First-principles data

vacuum-separated HfO$_{2}$ (011) slab containing 7 cation layers and constructed from the monoclinic structure (space group P21/c), pristine surface by r2SCAN+rVV10 (remark: not checked against measurements) → average bond distance in metal layer 1 counting from the face with the higher vacuum energy 2.049 Å, average bond distance in metal layer 2 counting from the face with the higher vacuum energy 2.106 Å, average bond distance in metal layer 3 counting from the face with the higher vacuum energy 2.126 Å, average bond distance in metal layer 4 counting from the face with the higher vacuum energy 2.128 Å, average bond distance in metal layer 5 counting from the face with the higher vacuum energy 2.123 Å, average bond distance in metal layer 6 counting from the face with the higher vacuum energy 2.119 Å
vacuum-separated ZrO$_{2}$ ($\bar{1}$01) slab containing 8 cation layers and constructed from the monoclinic structure (space group P21/c), 1 O removed per 35 Å² of each surface, with 2 F added in place of each by r2SCAN+rVV10 (remark: not checked against measurements) → average bond length in cation layer 1 from the surface (averaged over both surfaces) 2.080 Å, average bond length in cation layer 2 from the surface (averaged over both surfaces) 2.144 Å, average bond length in cation layer 3 from the surface (averaged over both surfaces) 2.144 Å, average bond length in cation layer 4 from the surface (averaged over both surfaces) 2.143 Å
a free-standing (11-20) film of 5 cation layers cut from wurtzite (P63mc) ZnO, bare by r2SCAN+rVV10 (remark: not checked against measurements) → average bond length in cation layer 1 from the surface (averaged over both surfaces) 1.890 Å, average bond length in cation layer 2 from the surface (averaged over both surfaces) 1.967 Å, average bond length in cation layer 3 from the surface (averaged over both surfaces) 1.975 Å
freestanding (0001)-oriented film of wurtzite AlN (P63mc, 7 cation layers thick), pristine surface by r2SCAN+rVV10 (remark: not checked against measurements; it may have no barrier to the lower form; only metastable) → mean nearest-neighbor cation–anion distance in cation layer 1 from the polarization's positive face 1.867 Å, mean nearest-neighbor cation–anion distance in cation layer 2 from the polarization's positive face 1.879 Å, mean nearest-neighbor cation–anion distance in cation layer 3 from the polarization's positive face 1.877 Å, mean nearest-neighbor cation–anion distance in cation layer 4 from the polarization's positive face 1.876 Å, mean nearest-neighbor cation–anion distance in cation layer 5 from the polarization's positive face 1.876 Å, mean nearest-neighbor cation–anion distance in cation layer 6 from the polarization's positive face 1.868 Å
6-cation-layer free-standing (110) slab of α-PbO$_{2}$-structured TiO$_{2}$ (Pbcn), indices in the a, b, c = 4.5, 5.5, 4.9 Å setting, adsorbate-free by r2SCAN+rVV10 (remark: not checked against measurements) → average bond length in cation layer 1 from the surface (averaged over both surfaces) 1.909 Å, average bond length in cation layer 2 from the surface (averaged over both surfaces) 1.940 Å, average bond length in cation layer 3 from the surface (averaged over both surfaces) 1.942 Å
unsupported 4-cation-layer slab model of the rutile (P42/mnm) SnO$_{2}$ (101) surface, pristine surface by r2SCAN+rVV10 (remark: not checked against measurements) → average bond length in cation layer 1 from the surface (averaged over both surfaces) 2.041 Å, average bond length in cation layer 2 from the surface (averaged over both surfaces) 2.063 Å
vacuum-separated Hf$_{0.5}$Zr$_{0.5}$O$_{2}$ (001) slab containing 8 cation layers and constructed from the monoclinic structure (space group P21/c), Hf and Zr ordered in alternating planes, 2 × (O → 2 F) per face per 27 Å² surface cell by r2SCAN+rVV10 (remark: not checked against measurements) → average bond distance in metal layer 1 counting from the face with the higher vacuum energy 2.081 Å, average bond distance in metal layer 2 counting from the face with the higher vacuum energy 2.137 Å, average bond distance in metal layer 3 counting from the face with the higher vacuum energy 2.134 Å, average bond distance in metal layer 4 counting from the face with the higher vacuum energy 2.134 Å, average bond distance in metal layer 5 counting from the face with the higher vacuum energy 2.135 Å, average bond distance in metal layer 6 counting from the face with the higher vacuum energy 2.135 Å
freestanding Ga$_{2}$O$_{3}$ membrane with (100) faces and 4 cation layers, taken from the β polymorph (C2/m), indices in the a, b, c = 12.2, 3.0, 5.8 Å setting, adsorbate-free by r2SCAN+rVV10 (remark: not checked against measurements) → average bond length in cation layer 1 from the surface (averaged over both surfaces) 1.919 Å, average bond length in cation layer 2 from the surface (averaged over both surfaces) 1.930 Å